{"compound": "CrLiAsI", "space_group": "P3m1", "method": "revPBE", "average volume per atom [Å3/atom]": 23.0}
{"compound": "Cu3PSe4", "space_group": "Pmn21", "system": "-1% biaxial strain in the (100) plane", "method": "PET-OMAD-S (machine-learned potential)", "elastic strain energy [meV per atom]": 1.551, "⟨σ∥⟩ (tension positive) [GPa]": -1.236}